Calculated properties

When a Li_{i} center in Ni31Si12 (space group P321) is calculated with DFT (r2SCAN), the change in total magnetization of the cell upon insertion of one Li atom is 0.00 Bohr magnetons.